1. inverse Heusler CoFe2Ga: r2SCAN+DMFT at 600 K with a fixed double counting resistivity change with the assumed scattering rate scaled by 0.1 0.00 %, thermoelectric power factor S²σ of the paramagnetic phase at 600 K from DMFT 0.7 μW/(cm K²), κel (DMFT, PM phase, T = 600 K) 7.7 W m-1 K-1
2. MoRe2Ti in Fm-3m, no. 225: r²SCAN charge-current spin polarization Pj (majority spin positive) 0.00 %, minimum directional plasma frequency 3.95 eV, plasma frequency maximized over polarization directions 3.95 eV, resistivity–MFP product 19.3 10⁻¹⁶ Ω m², best-axis ρλ product 19.3 10⁻¹⁶ Ω m², ρ × λ (worst-case axis) 19.3 10⁻¹⁶ Ω m²
3. LaIn4 in Cmmm, spin-orbit: if heavy: r²SCAN r2SCAN square-wire resistivity ρ (w = 8 nm, T = 300 K, any SOC correction included) 46.5 μΩ cm
4. Mg3STe2 in Cc, no. 9: r2SCAN+rVV10 formation energy -1.21 eV/atom
5. chalcopyrite silver indium ditelluride: r2SCAN+rVV10 D_calc 5.93 g cm⁻³, E_hull (compound itself excluded from the hull) -20 meV/atom, crystal binding energy relative to isolated atoms 3.03 eV/atom [expt.: density 6.12 g/cm³ (chalcopyrite, X-ray), cohesive energy 2.68 eV per atom (heat of atomization)]
6. FeV3 in Pm-3n, no. 223: GGA-PBEsol shear modulus of elasticity 104 GPa, elastic modulus 272 GPa
7. thortveitite-type scandium digermanate in C2/m, no. 12: r2SCAN0 magnetic moment per atom 0.00 μB per atom
8. B3 beryllium monosulfide: PBEsol, with HSE06's band energies hole momentum relaxation time 62 fs, μh (best axis, full matrix elements) 140 cm²/Vs, magnitude of the Seebeck coefficient at a hole concentration of 10¹⁸ cm⁻³ in that model 490 μV K⁻¹, HSE06 valence-band density-of-states mass 1.37 mₑ, μ(m*_DOS/m0)^(3/2) for electrons 440 cm²/Vs, hole weighted mobility μw (mobility × DOS mass^(3/2)) 230 cm²/Vs
9. PbTi2O6 in C2/m: r2SCANh (remark: without LO-TO splitting) highest-frequency Γ mode without LO–TO splitting 747 1/cm
10. AlIn2P3 in I-4m2, no. 119: an optimally tuned hybrid (PBE-based) tuned short-range exact-exchange mixing parameter 24.4 %, spread of the WF selected for tuning 3.40 Å²
11. CsCuO in Cmcm, no. 63: r2SCAN+U D_calc 4.53 g cm⁻³, E_hull (compound itself excluded from the hull) -55 meV/atom
12. orthorhombic distrontium silicate: r²SCAN electronic dielectric permittivity εel (r2SCAN meta-GGA) 3.10